## TmMgGa in #189
r2SCAN results
remark: 4f levels left out
computed VBM–CBM gap: 0.00 eV